Computed values

| formula | space group | system | functional | remark | result |
|---|---|---|---|---|---|
| c-silicon | - | B(Si), -1 charge state, excluding phonon scattering by free carriers | HSE06 (partly with r2SCAN force constants) + T-matrix and Boltzmann transport | the same calculation in r2SCAN missed its lab check on dopants that give free carriers | lattice thermal conductivity (LTC) with 1 × 10^17 defects/cm^3 at room temperature 174 W m⁻¹ K⁻¹; phonon heat conductivity for 1 × 10¹⁸ defects per cubic centimetre at room temperature 173 W m⁻¹ K⁻¹; lattice thermal conductivity at room temperature for a defect concentration of 1 × 10¹⁹ cm⁻³ 167 W m⁻¹ K⁻¹; lattice contribution to the thermal conductivity at room temperature with 1 × 10²⁰ defects per cm³ 136 W m⁻¹ K⁻¹; k_L (300 K, defect conc. 1e21 cm⁻³) 79.4 W m⁻¹ K⁻¹ |
| wurtzite zinc(II) oxide | P6_3mc | Si(Zn), defects of charge +2 at 1×10²⁰ cm⁻³, no scattering by free electrons or holes, mean over crystal directions | r2SCAN + T-matrix and Boltzmann transport | this method missed its lab check on dopants that give free carriers | κ_L (300 K, defect mass perturbation only) 44.5 W m⁻¹ K⁻¹ |
| zinc-blende indium(III) phosphide | F-43m | Na(In), 1×10²⁰ cm⁻³ of defects in the -2 charge state, neglecting phonon-carrier scattering | PBEsol (partly with r2SCAN force constants) + T-matrix and Boltzmann transport | the same calculation in r2SCAN missed its lab check on dopants that give free carriers; the defect's scattering is probably a little low | lattice thermal conductivity at room temperature with defect scattering from force-constant changes only 16.8 W m⁻¹ K⁻¹ |
| zinc-blende aluminum arsenide | F-43m | vanadium substituting for Al, neutral defect with 2 unpaired electrons | r2SCAN + T-matrix and Boltzmann transport | this method missed its lab check; leaves out scattering by the defect's spin or reorientation | lattice thermal conductivity (LTC) with 1 × 10^17 defects/cm^3 at room temperature 100 W m⁻¹ K⁻¹; phonon heat conductivity for 1 × 10¹⁸ defects per cubic centimetre at room temperature 99.4 W m⁻¹ K⁻¹; lattice thermal conductivity at room temperature for a defect concentration of 1 × 10¹⁹ cm⁻³ 90.6 W m⁻¹ K⁻¹; lattice contribution to the thermal conductivity at room temperature with 1 × 10²⁰ defects per cm³ 56.9 W m⁻¹ K⁻¹; k_L (300 K, defect conc. 1e21 cm⁻³) 23.5 W m⁻¹ K⁻¹ |
| 3C-silicon carbide | F-43m | Sr(Si), defect density 1e20 cm-3, +2 charge state, 2 unpaired spins, electron-phonon scattering not included | r2SCAN + T-matrix and Boltzmann transport | this method missed its lab check on dopants that give free carriers; the defect's scattering is probably a little low; leaves out scattering by the defect's spin or reorientation; may not be converged in the phonon mesh | 300 K lattice thermal conductivity with phonon MFPs boundary-limited to 20 nm 28.8 W m⁻¹ K⁻¹; 300 K lattice thermal conductivity with phonon MFPs boundary-limited to 100 nm 61.0 W m⁻¹ K⁻¹; 300 K lattice thermal conductivity with phonon MFPs boundary-limited to 1000 nm 95.1 W m⁻¹ K⁻¹ |
| monoclinic HfO2 | P21/c | Al on Hf's site, charge +1, no free-carrier scattering, 1e20 defects/cm³, averaged over directions | PBEsol (partly with r2SCAN force constants) + T-matrix and Boltzmann transport | the same calculation in r2SCAN missed its lab check on dopants that give free carriers; the defect's scattering is probably a little low; the host's anharmonic force constants fit less well than usual; rough, as a distortion around the defect is nearly unstable | 300 K lattice thermal conductivity with phonon MFPs boundary-limited to 20 nm 4.34 W m⁻¹ K⁻¹; 300 K lattice thermal conductivity with phonon MFPs boundary-limited to 100 nm 6.11 W m⁻¹ K⁻¹; 300 K lattice thermal conductivity with phonon MFPs boundary-limited to 1000 nm 8.09 W m⁻¹ K⁻¹ |
| cubic boron arsenide | F-43m | Ta(i), +1 charge state, excluding phonon scattering by free carriers | r2SCAN + T-matrix and Boltzmann transport | this method missed its lab check on dopants that give free carriers; rough, as it's largely extrapolated to long waves | k_L (300 K, defect conc. 1e21 cm⁻³) 18.4 W m⁻¹ K⁻¹ |
| wurtzite indium(III) nitride | P6_3mc | Sn(In), defects of charge +1 at 1×10²⁰ cm⁻³, no scattering by free electrons or holes, mean over crystal directions | HSE06 (partly with r2SCAN force constants) + T-matrix and Boltzmann transport | the same calculation in r2SCAN missed its lab check on dopants that give free carriers | κ_L (300 K, defect mass perturbation only) 132 W m⁻¹ K⁻¹ |